First-principles data

Compound, Symmetry, Case, Functional, Remark, Effective mass of electrons [m0], experiment
HfSi₃O₈, #10, -, r²SCAN, -, 0.83, -
Mg₂SnSiN₄, #82, uniaxial strain ∥ [001]: -1.6%, PBE, -, 0.25, -
Pb₂AlTaO₆, #123, "biaxial ε_∥ = -1%, (001) plane", GLLB-SC, doubtful, 0.54, -
CdPbSi₂O₇, #5, -, PBE, -, 0.36, -
ordered Ge₀.₂₅Si₀.₇₅C, #156, uniaxial strain ∥ [0001]: -1.5%, GFN1-xTB (tight binding), -, 0.61, -
ordered Ag₂S₀.₅Se₀.₅, #38, -, PBE, -, 0.27, -
Ga3AlO6, R3, +3% biaxial strain in the (0001) plane, PBE, -, 0.23, -
zinc-blende GaP, F-43m, -2% uniaxial strain along [110], PBEsol, -, 0.31, unstrained GaP (F-43m): electron mass 0.254 m_e
Mg₂GeSiO₆, #146, -, PBE, -, 0.37, -
Ga₅AlN₆, #8, -, PBEsol, -, 0.20, -
ordered Ge₁.₅Si₁.₅N₄, #9, "biaxial ε_∥ = +3%, (001) plane", PBEsol, -, 0.35, -
Ti₃SiO₈, #10, "biaxial ε_∥ = -3.6%, (001) plane", LAK, doubtful, 1.10, -